LaBi (Fm-3m): theory against experiment

### Formation energy
| source | value | notes |
|---|---|---|
| the learned potential PET-MAD, at its own relaxed structure and not DFT's | -1.281 eV/atom | calculated |
| DFT-PBE | -1.066 eV/atom | calculated |
| DFT-PBEsol | -1.063 eV/atom | calculated |
| r2SCAN+rVV10 | -1.305 eV/atom | calculated |
| DFT (LDA) | -1.075 eV/atom | calculated |
| vdW-DF2 | -1.103 eV/atom | calculated |
| DFT-r2SCAN | -1.312 eV/atom | calculated |
| the RPA on formation and cohesion (on PBEsol's orbitals) | -1.17 eV/atom | calculated |
| measured | -53 kcal/mol, or -1.15 eV/atom | formation enthalpy, NaCl type |

### Band gap
| source | value | notes |
|---|---|---|
| HSEsol | 0.00 eV | calculated |
| MS2 | 0.00 eV | calculated |
| DFT-PBE | 0.00 eV | calculated |
| r2SCAN+rVV10 | 0.00 eV | calculated |
| PBEsol+SOC | 0.00 eV | calculated |
| DFT-r2SCAN | 0.00 eV | calculated |
| DFT-PBEsol | 0.00 eV | calculated |
| DFT (LDA) | 0.00 eV | calculated |
| DFT-HSE06 | 0.00 eV | calculated |
| r2SCAN+D4 | 0.00 eV | calculated |
| SCAN | 0.00 eV | calculated |
| HISS | 0.00 eV | calculated |
| RPBE | 0.00 eV | calculated |
| revPBE | 0.00 eV | calculated |
| measured | 0 eV | NaCl type, a metal, no gap |

### Debye temperature
| source | value | notes |
|---|---|---|
| DFT-PBEsol | 187.6 K | calculated |
| MACE-MPA-0 (machine-learned potential) | 198.6 K | calculated |
| DFT-PBE | 182.4 K | calculated |
| r2SCAN+rVV10 | 197 K | calculated |
| r2SCAN+D4 | 194.6 K | calculated |
| measured | 179 K | NaCl type, calorimetric, extrapolated to 0 K |